Relaxed structures from a DFT study of C on N's site next to N on O's site in Si2N2O (Cmc21)

They can include metastable forms, forms that only their symmetry keeps from distorting, and reference structures, such as a clean host or a free molecule. Many lattices were held, and may come from another functional. Learned potentials proposed many of the starting structures, and made any amorphous part.

A supercell with the defect (1 C, 32 N, 15 O and 32 Si atoms, charge +2), relaxed in r2SCAN:
80
Lattice="8.8847 5.501 0 4.4423 -8.2515 4.8559 4.4423 2.7505 -9.7118" pbc="T T T"
Si 5.958 1.94 -7.28
Si 11.761 1.912 -7.264
Si 10.435 4.642 -7.276
O 8.876 4.259 -7.009
O 4.412 1.586 -6.941
N 6.933 0.675 -6.562
N 15.241 3.426 -6.56
N 10.761 6.184 -6.565
N 10.809 0.694 -6.513
N 6.315 3.442 -6.513
N 11.413 3.436 -6.532
Si 7.598 0.493 -5.051
Si 5.992 -1.958 -4.888
Si 11.813 -1.923 -4.868
Si 16.238 0.835 -4.872
Si 11.78 3.606 -4.867
Si 10.408 6.33 -4.896
Si 10.541 0.843 -4.836
O 8.929 -4.29 -4.721
O 13.393 -1.599 -4.678
O 8.918 1.194 -4.556
O 13.348 3.94 -4.588
N 6.395 -3.433 -4.124
N 11.432 -3.427 -4.101
N 6.971 -0.714 -4.101
N 10.878 -0.68 -4.11
N 15.895 -0.666 -4.084
N 11.399 2.104 -4.097
N 10.888 4.865 -4.125
C 5.52 2.207 -3.827
N 4.676 1.848 -2.862
Si 5.966 -3.574 -2.467
Si 10.524 4.715 -2.461
Si 11.766 -3.603 -2.419
Si 7.373 -0.916 -2.402
Si 10.496 -0.854 -2.436
Si 16.172 -0.823 -2.405
Si 11.728 1.937 -2.419
Si 6.334 1.916 -2.254
O 8.937 4.481 -2.263
O 8.932 -1.265 -2.242
O 13.293 1.607 -2.19
N 6.856 -4.815 -1.715
N 6.356 -2.074 -1.673
N 11.408 -2.093 -1.669
N 2.134 0.702 -1.689
N 10.796 0.674 -1.689
N 11.356 3.44 -1.672
N 7.087 0.596 -1.608
N 6.608 3.413 -1.567
Si 7.13 -4.571 -0.058
Si 10.144 -4.499 -0.084
Si 11.722 -1.969 0.01
Si 2.853 -1.893 -0.008
Si 5.944 -1.882 0.002
Si 10.476 0.808 -0.006
Si 1.622 0.852 -0.024
O 8.64 -3.95 0.086
Si 7.38 0.792 0.094
Si 6.097 3.583 0.058
O 4.398 -1.446 0.214
O 13.286 -1.685 0.303
O 8.929 1.175 0.338
N 6.834 -6.107 0.669
N 10.811 -0.709 0.746
N 11.449 2.053 0.717
N 11.273 -3.494 0.767
N 6.161 -3.417 0.76
N 1.892 -0.677 0.759
N 6.958 -0.718 0.776
N 6.387 2.034 0.763
Si 7.289 -6.256 2.294
Si 2.854 -3.625 2.377
Si 11.789 -3.549 2.418
Si 10.433 -0.855 2.418
Si 5.974 -3.557 2.454
O 8.877 -1.192 2.708
O 4.405 -3.858 2.859
N 6.988 -4.796 3.148
N 11.371 -2.073 3.18

A supercell with the defect (1 C, 32 N, 15 O and 32 Si atoms, charge +2), relaxed in HSE06:
80
Lattice="8.8847 5.501 0 4.4423 -8.2515 4.8559 4.4423 2.7505 -9.7118" pbc="T T T"
Si 7.181 -0.836 -7.367
Si 11.786 1.933 -7.276
Si 10.432 4.634 -7.278
Si 5.936 1.939 -7.249
O 8.87 4.246 -7.035
O 4.381 1.606 -6.949
O 8.765 -0.849 -6.611
N 6.878 0.664 -6.564
N 15.269 3.402 -6.572
N 10.746 6.174 -6.56
N 10.891 0.703 -6.495
N 6.289 3.444 -6.492
N 11.423 3.443 -6.527
Si 7.894 0.225 -5.284
Si 6.034 -1.954 -4.887
Si 11.795 -1.947 -4.86
Si 16.211 0.817 -4.867
Si 11.822 3.627 -4.867
Si 10.403 6.318 -4.892
Si 10.618 0.861 -4.819
O 8.902 -4.319 -4.71
O 13.381 -1.663 -4.737
O 8.993 1.156 -4.626
O 13.391 3.969 -4.615
N 7.088 -0.759 -4.163
N 6.374 -3.45 -4.129
N 11.395 -3.435 -4.087
N 10.924 -0.672 -4.099
N 15.85 -0.671 -4.073
N 11.454 2.128 -4.086
N 10.923 4.873 -4.116
C 5.454 2.249 -3.774
N 4.625 1.876 -2.815
Si 5.972 -3.562 -2.465
Si 10.514 4.714 -2.464
Si 11.752 -3.62 -2.408
Si 7.402 -0.905 -2.447
Si 10.521 -0.854 -2.435
Si 16.141 -0.821 -2.397
Si 11.744 1.956 -2.406
Si 6.31 1.913 -2.261
O 8.929 4.472 -2.31
O 8.959 -1.236 -2.226
O 13.302 1.657 -2.153
N 6.818 -4.82 -1.696
N 6.391 -2.068 -1.679
N 11.417 -2.102 -1.668
N 2.102 0.695 -1.674
N 10.828 0.674 -1.699
N 11.333 3.446 -1.661
N 7.073 0.591 -1.63
N 6.63 3.398 -1.56
Si 10.098 -4.497 -0.068
Si 7.086 -4.568 -0.038
Si 11.718 -1.99 0.009
Si 2.846 -1.874 -0.008
Si 5.94 -1.871 -0.008
Si 1.594 0.838 -0.009
Si 10.484 0.791 -0.03
O 8.59 -3.938 0.091
Si 7.381 0.787 0.069
Si 6.094 3.563 0.051
O 4.394 -1.434 0.188
O 13.281 -1.734 0.312
O 8.938 1.152 0.307
N 6.794 -6.103 0.684
N 10.834 -0.709 0.736
N 11.464 2.042 0.689
N 11.231 -3.491 0.774
N 6.095 -3.414 0.797
N 1.883 -0.681 0.782
N 6.952 -0.715 0.773
N 6.403 2.025 0.765
Si 7.243 -6.26 2.308
Si 11.781 -3.564 2.412
Si 10.454 -0.87 2.403
Si 5.973 -3.51 2.502
O 8.897 -1.17 2.675
N 6.888 -4.812 3.172
N 11.367 -2.09 3.18

A supercell with the defect (1 C, 32 N, 15 O and 32 Si atoms, charge +2), relaxed in PBEsol:
80
Lattice="8.8847 5.501 0 4.4423 -8.2515 4.8559 4.4423 2.7505 -9.7118" pbc="T T T"
Si 7.307 -0.867 -7.304
Si 5.955 1.94 -7.29
Si 11.755 1.899 -7.258
Si 10.43 4.637 -7.283
O 8.878 4.225 -6.988
O 4.415 1.558 -6.921
N 15.215 3.434 -6.559
N 10.742 6.188 -6.579
N 6.937 0.693 -6.542
N 10.76 0.699 -6.52
N 11.428 3.439 -6.544
N 6.302 3.457 -6.54
Si 7.478 0.62 -4.954
Si 5.983 -1.952 -4.882
Si 11.821 -1.9 -4.873
Si 16.256 0.842 -4.879
Si 11.775 3.603 -4.869
Si 10.404 6.336 -4.902
Si 10.482 0.851 -4.837
O 8.945 -4.251 -4.73
O 13.398 -1.542 -4.663
O 13.338 3.952 -4.552
O 8.873 1.245 -4.504
N 6.394 -3.436 -4.129
N 11.462 -3.417 -4.115
N 6.96 -0.715 -4.088
N 10.844 -0.678 -4.12
N 15.927 -0.672 -4.1
N 11.385 2.099 -4.106
N 10.87 4.863 -4.136
C 5.569 2.156 -3.908
N 4.727 1.817 -2.927
Si 5.955 -3.586 -2.47
Si 10.536 4.713 -2.462
Si 11.778 -3.598 -2.428
Si 7.375 -0.943 -2.399
Si 10.483 -0.86 -2.437
Si 16.181 -0.83 -2.412
Si 11.722 1.923 -2.426
Si 6.372 1.895 -2.276
O 8.931 -1.331 -2.225
O 13.285 1.551 -2.19
O 8.947 4.468 -2.231
N 6.88 -4.812 -1.725
N 6.33 -2.082 -1.674
N 11.434 -2.081 -1.678
N 2.166 0.704 -1.698
N 10.766 0.677 -1.687
N 11.38 3.437 -1.677
N 7.122 0.581 -1.608
N 6.593 3.408 -1.592
Si 7.144 -4.566 -0.062
Si 10.156 -4.497 -0.101
Si 11.728 -1.959 0.009
Si 2.861 -1.891 -0.005
Si 5.94 -1.882 0.006
Si 10.47 0.821 0.006
Si 1.638 0.865 -0.034
Si 6.096 3.589 0.048
O 8.654 -3.939 0.122
Si 7.388 0.794 0.101
O 4.401 -1.412 0.243
O 13.287 -1.644 0.332
O 8.928 1.216 0.376
N 6.862 -6.113 0.654
N 1.883 -0.673 0.746
N 10.787 -0.712 0.743
N 6.363 2.028 0.746
N 11.459 2.06 0.732
N 11.298 -3.501 0.752
N 6.152 -3.424 0.751
N 6.977 -0.729 0.772
Si 7.327 -6.255 2.28
Si 11.799 -3.547 2.41
Si 10.419 -0.855 2.423
Si 5.964 -3.571 2.45
O 8.868 -1.234 2.74
O 4.411 -3.928 2.854
N 7.026 -4.789 3.133
N 11.381 -2.069 3.171

A supercell with the defect (1 C, 32 N, 15 O and 32 Si atoms, charge +2), relaxed in RPBE:
80
Lattice="8.8847 5.501 0 4.4423 -8.2515 4.8559 4.4423 2.7505 -9.7118" pbc="T T T"
Si 7.313 -0.865 -7.282
Si 5.952 1.933 -7.294
Si 11.753 1.887 -7.252
Si 10.423 4.631 -7.284
O 8.877 4.184 -6.97
O 4.417 1.513 -6.913
N 11.448 3.445 -6.553
N 15.186 3.441 -6.561
N 6.278 3.471 -6.562
N 10.718 6.195 -6.589
N 6.951 0.706 -6.526
N 10.715 0.707 -6.527
Si 5.977 -1.943 -4.876
Si 11.827 -1.879 -4.876
Si 7.397 0.704 -4.89
Si 16.269 0.852 -4.882
Si 11.773 3.605 -4.87
Si 10.394 6.346 -4.904
Si 10.433 0.864 -4.837
O 8.956 -4.205 -4.731
O 13.4 -1.477 -4.649
O 8.834 1.3 -4.48
O 13.332 3.983 -4.531
N 6.378 -3.442 -4.135
N 11.497 -3.413 -4.127
N 6.973 -0.718 -4.089
N 10.808 -0.678 -4.129
N 15.958 -0.678 -4.112
N 11.385 2.092 -4.115
N 10.841 4.858 -4.146
C 5.631 2.101 -3.967
N 4.77 1.772 -2.975
Si 5.947 -3.599 -2.472
Si 10.541 4.705 -2.462
Si 11.786 -3.598 -2.432
Si 7.378 -0.961 -2.401
Si 10.471 -0.866 -2.437
Si 16.189 -0.837 -2.416
Si 11.723 1.908 -2.431
Si 6.384 1.88 -2.273
O 8.929 -1.387 -2.206
O 13.282 1.489 -2.191
O 8.954 4.429 -2.202
N 6.914 -4.805 -1.733
N 6.302 -2.081 -1.681
N 11.461 -2.069 -1.687
N 2.18 0.705 -1.707
N 10.736 0.682 -1.688
N 11.412 3.436 -1.684
N 7.154 0.577 -1.61
N 6.564 3.407 -1.609
Si 7.157 -4.561 -0.063
Si 10.17 -4.495 -0.106
Si 2.871 -1.886 -0.002
Si 5.937 -1.876 0.008
Si 11.732 -1.943 0.007
Si 10.463 0.835 0.015
Si 1.648 0.877 -0.038
Si 6.089 3.601 0.045
Si 7.395 0.801 0.109
O 8.671 -3.938 0.161
O 13.285 -1.586 0.35
O 4.405 -1.372 0.262
O 8.925 1.269 0.397
N 6.881 -6.116 0.644
N 11.328 -3.506 0.74
N 6.143 -3.428 0.742
N 1.868 -0.674 0.736
N 10.755 -0.715 0.739
N 6.332 2.024 0.733
N 11.476 2.062 0.741
N 7 -0.734 0.767
Si 7.351 -6.254 2.27
Si 5.955 -3.58 2.446
Si 11.809 -3.551 2.407
Si 10.406 -0.86 2.427
O 4.415 -3.996 2.847
O 8.861 -1.283 2.762
N 7.061 -4.779 3.12
N 11.402 -2.064 3.161
